Simulation summary

When LaBi3Ti3O12 (space group Pc) is calculated with r2SCAN + SOC, the VB spin splitting is 8 meV and the conduction band spin-splitting energy is 1 meV.